Simulation summary

amorphous InGaZnO4 generated with a cooling rate of 3 K/ps, O atom (of those within 4 Å) whose 1s level changes most at interstitial H (charge -1)
functional: HSE06 ΔSCF on r2SCAN geometries
remark: not checked against measurements; a learned potential made the glass; most sites include a lasting rearrangement of the glass; most sites probably have a lower form
1-standard-deviation spread of the O 1s XPS chemical shift over 28 sites: 0.42 eV